First-principles data

* CH₃CH₂O on Cp-precovered Mo(110) (2.3 Cp/nm²), simulation cell of 1.75 nm² in the surface plane: r²SCAN+rVV10//rev-vdW-DF2 (remark: the same calculation in rev-vdW-DF2 missed its lab check on clean surfaces; the clean surface's cell may differ in width) E_ads − E_ads(clean surface), positive if weaker 0.21 eV
* Ru(tmm)(CO)3 adsorbed on Ru(10-15) precovered with 11.8 H per nm², 1.69 nm² cell, tmm: trimethylenemethane: r²SCAN+rVV10//rev-vdW-DF2 (remark: the same calculation in rev-vdW-DF2 missed its lab check on clean surfaces; a ligand is bound by another atom than usual; it may split as it lands) E_ads − E_ads(clean surface), positive if weaker 1.29 eV
* CH₂OH adsorbed on the (111) face of rhodium with an existing adlayer of 1.9 acac/nm², 1.57 nm² cell, acac: acetylacetonate: RPBE//rev-vdW-DF2 (remark: the same calculation in rev-vdW-DF2 missed its lab check on clean surfaces; the clean surface's cell may differ in width) E_ads − E_ads(clean surface), positive if weaker 0.17 eV